Calculated properties

| Compound | Symmetry | System | Method | Remark | Result |
|---|---|---|---|---|---|
| La2CoPtGe4 | Amm2 | (010) surface, 4.3 Å film | HSE06 | doubtful: it includes the strain energy of another functional's geometry | γ_surf 1.25 J/m2 |
| barium nickel oxide (Ba6Ni5O15) | R32 | Lu substitutional on Ba (8-fold site), 1 in 6 | SCAN | - | total spin moment per cell 5 Bohr magnetons; maximum site-projected spin moment 1.875 Bohr magnetons |
| MgCuSb | P63mc | (10-10) surface, 15.0 Å film | HSE06 | - | E_vac − EF 4.45 eV |
| ZrTi4Co intermetallic | P4/mmm | (110) surface, 8.3 Å film | r2SCAN | doubtful | mean density of states in a window of roughly ±0.2 eV centred on EF 0.921 states/eV per atom; spin polarization near the Fermi level 4.86 %; maximum site-projected spin moment 1.367 Bohr magnetons |
| In3As2Sb | Cmc2_1 | - | HISS+SOC | - | calculated energy gap 0.25 eV |
| Ti4C3Ge | P63/mmc | - | HSE06 | - | ΔHf -1.01 eV per atom |
| scandium gallium oxide (Sc3GaO6) | Cmc2_1 | Cd substitutional on Ga, 1 in 4 | HSE06 | - | calculated widest gap in the density of states around EF 4.477 eV; calculated HOMO-LUMO energy gap ΔEHL 0.637 eV; total spin moment per cell 1 Bohr magnetons; maximum site-projected spin moment 0.472 Bohr magnetons |
| ScZrRu2 intermetallic | Fm-3m | - | r2SCAN | - | mean density of states in a window of roughly ±0.2 eV centred on EF 0.409 states/eV per atom; Fermi velocity averaged over the Fermi surface 7.080 10⁵ m/s |
| Ca3Ag3Ga intermetallic | P-1 | Hg substitutional on Ga, 1 in 4 | PBEsol | - | substitution energy E_sub -0.02 eV |
| AgNCO | R-3 | neutral O vacancy, 24-atom cell, from the pure elements | SevenNet-0 (machine-learned potential) | doubtful: it relaxed to a cell whose proportions differ from the given one's by over 8% | defect formation enthalpy ΔHf 0.52 eV |
| rubidium manganese sulfide (Rb2Mn3S4) | Ibam | - | r2SCAN | not the ground state | maximum site-projected spin moment 4.408 Bohr magnetons |
| titanium silicide (TiSi2) | P3_212 | Ge substitutional on Ti, 1 in 9 | r2SCAN+SOC | - | mean density of states in a window of roughly ±0.4 eV centred on EF 0.383 states/eV per atom |
| ZrTiGe2O8 (010) surface | Cmm2 | 9.8 Å film | HISS | - | calculated direct gap Eg,dir 3.707 eV |
| SrNiCuSi | P-6m2 | (11-20) surface, 8.1 Å film | HSE06 | - | mean density of states in a window of roughly ±0.2 eV centred on EF 0.413 states/eV per atom |
| AgC6F5 | Cmcm | B substitutional on C (site 1 of 4), 8.33% B | r2SCAN+rVV10 | - | total spin moment per cell 1 Bohr magnetons; maximum site-projected spin moment 0.137 Bohr magnetons |
| zirconium niobium tungsten carbide (Zr2Nb2WC5) | Cm | neutral W-on-Nb antisite (site 2 of 2), 30-atom cell | TM | - | mean density of states in a window of roughly ±0.4 eV centred on EF 0.311 states/eV per atom |
| Sr3Ga2O6 | I4/mmm | (101) surface, 3.8 Å film | HSE06 | - | IP 6.14 eV |
| IrSn4 intermetallic | - | (100)-oriented film, about 13 Å thick, with Ge for the outermost Sn | optB86b-vdW | - | mean density of states in a window of roughly ±0.2 eV centred on EF 0.458 states/eV per atom |
| Ga8Te3Se4S | P1 | P substituting for Se (site 3 of 4), 1 in 8 | HSE06+D3(BJ) | - | calculated widest gap in the density of states around EF 0.874 eV; calculated HOMO-LUMO energy gap ΔEHL 0.000 eV |
| hafnium titanium molybdenum nitride (Hf2TiMoN2) | Amm2 | (010) surface, 14.9 Å film | r2SCAN+D3(BJ)-ATM+SOC | - | E_vac − EF 3.79 eV |
| gold tin antimonide (Au3Sn2Sb2) | C2/m | Ag substitutional on Au (7-fold site), 1 in 12 | LDA | doubtful: it includes the strain energy of another functional's geometry | substitution energy E_sub 0.48 eV |
| Hf2CSb (11-20) surface | R-3m | 10.1 Å film | r2SCAN | - | ⟨dNN⟩ 2.419 Å; slab thickness d between the centres of the outermost atoms 9.323 Å; minimum atomic pair distance r_min 2.162 Å |
| Ir2AuSi2 | I4/mmm | (101) surface, 6.9 Å film | r2SCAN | - | ⟨dNN⟩ 2.387 Å; slab thickness d between the centres of the outermost atoms 5.818 Å; minimum atomic pair distance r_min 2.266 Å |
| gallium titanium oxide (Ga2Ti2O7) | P2_1/c | (010) surface, 14.7 Å film | WC | - | calculated energy gap 3.03 eV |